| Formula | Symmetry | System | Theory | Remark | Result |
|---|---|---|---|---|---|
| SrAu2Al3 intermetallic | P6/mmm, No. 191 | - | r2SCAN | - | density of electronic states g(E) within roughly 0.2 eV on either side of the Fermi level 0.323 states/eV per atom |
| BaSr4N2S2 | C2/m, No. 12 | - | PBEsol | without LO-TO splitting | highest Γ-point phonon frequency 376 1/cm |
| BaPdTe2 | I-4m2 | - | SevenNet-l3i5 (machine-learned potential) | - | lowest ω_opt(Γ) (< 0 if imaginary) 37.17 1/cm |
| KMg4Sb3 (potassium magnesium antimonide) | R-3m, No. 166 | +3% equibiaxial strain in (0001), other strain components zero | MACE-MPA-0+D3(BJ) (machine-learned potential) | without LO-TO splitting | highest Γ-point phonon frequency 282 1/cm |